Simulation summary

Q: What does SevenNet-0 (machine-learned potential) give for tetragonal LuNiGa5 [P4/mmm]?
A: The softest optical mode frequency at q = 0 (negative if unstable) is 48.95 cm-1.

Task: estimate the optB88-vdW result for cubic Mg2Si [Fm-3m] (uniaxially strained by +0.8% along [111]).
Answer: softest optical mode frequency at q = 0 (negative if unstable) 253.8 cm-1

Task: estimate the EAM (force field) result for monoclinic FePt5 [C2/m].
Answer: softest optical mode frequency at q = 0 (negative if unstable) 73.63 cm-1

Task: estimate the r2SCAN+D3(BJ) result for orthorhombic CS2 [Cmce].
Answer: softest optical mode frequency at q = 0 (negative if unstable) 38.88 cm-1

Q: What does MACE-MPA-0 (machine-learned potential) give for cubic TiCu3 [Pm-3m]?
A: The softest optical mode frequency at q = 0 (negative if unstable) is 125.0 cm-1.

Q: What does DFT (PBEsol) give for rhombohedral MgSc4Ag2Zn [R-3m]?
A: The softest optical mode frequency at q = 0 (negative if unstable) is 63.06 cm-1.

Q: What does SevenNet-l3i5 (machine-learned potential) give for rhombohedral Sc2BiS [R-3m]?
A: The softest optical mode frequency at q = 0 (negative if unstable) is 60.87 cm-1.

Task: estimate the DFT (PBEsol) result for tetragonal CaZnBiSb [I4/mmm].
Answer: softest optical mode frequency at q = 0 (negative if unstable) 26.20 cm-1

Q: What does PET-OMat-S (machine-learned potential) give for hexagonal FeCoZn [P63/mmc]?
A: The softest optical mode frequency at q = 0 (negative if unstable) is -110.7 cm-1.

Task: estimate the DFT (PBEsol) result for orthorhombic Lu2ZnGe2 [Immm].
Answer: softest optical mode frequency at q = 0 (negative if unstable) 73.20 cm-1

Q: What does MACE-MPA-0 (machine-learned potential) give for trigonal Mn2Co3Zn [P-3m1]?
A: The softest optical mode frequency at q = 0 (negative if unstable) is 89.28 cm-1.

Task: estimate the DFT (PBEsol) result for tetragonal BaRhIrSn2 [I-4m2].
Answer: softest optical mode frequency at q = 0 (negative if unstable) 80.51 cm-1

Q: What does DFT (PBEsol) give for tetragonal NbGeO4 [I-4]?
A: The softest optical mode frequency at q = 0 (negative if unstable) is 65.17 cm-1.

Task: estimate the MACE-MPA-0 (machine-learned potential) result for HfSnSi4CGe5 [R3] (remark: doubtful: it relaxed to a cell whose proportions differ from the given one's by over 8%).
Answer: softest optical mode frequency at q = 0 (negative if unstable) 29.86 cm-1

Q: What does DFT (PBEsol) give for tetragonal MgZn2Te3 [I-4m2]?
A: The softest optical mode frequency at q = 0 (negative if unstable) is 46.63 cm-1, the mean electronic dielectric constant ε_∞ is 7.758 and the polarization-averaged long-wavelength refractive index is 2.785.

Q: What does DFT-LDA give for cubic AlYZn2 [Fm-3m]?
A: The softest optical mode frequency at q = 0 (negative if unstable) is 125.9 cm-1.

Q: What does DFT (r2SCAN) give for a sheet of CdSnSeTe?
A: The softest optical mode frequency at q = 0 (negative if unstable) is 17.44 cm-1.

Q: What does SevenNet-0 (machine-learned potential) give for tetragonal TiFe2In [P4/mmm] (remark: doubtful: it relaxed to a cell whose proportions differ from the given one's by over 8%)?
A: The softest optical mode frequency at q = 0 (negative if unstable) is 107.9 cm-1.

Q: What does PET-MAD-S 1.6 (machine-learned potential) give for orthorhombic Sc5Bi4S [Immm]?
A: The softest optical mode frequency at q = 0 (negative if unstable) is -55.16 cm-1.

Q: What does DFT (PBEsol) give for tetragonal Sc2NbSb [P4/mmm]?
A: The softest optical mode frequency at q = 0 (negative if unstable) is 135.7 cm-1.

Task: estimate the DFT (PBEsol) result for CrCo2 [Pnma].
Answer: softest optical mode frequency at q = 0 (negative if unstable) 159.2 cm-1

Q: What does DFT (PBEsol) give for cubic Cr6WSi [Pm-3]?
A: The softest optical mode frequency at q = 0 (negative if unstable) is 143.8 cm-1.

Q: What does PET-OMat-S+D3(BJ) (machine-learned potential) give for C16H12N8Te2 [P-1]?
A: The softest optical mode frequency at q = 0 (negative if unstable) is 45.64 cm-1.

Q: What does SevenNet-l3i5 (machine-learned potential) give for CdHg2Zn2Te5 [R3m]?
A: The softest optical mode frequency at q = 0 (negative if unstable) is 11.67 cm-1.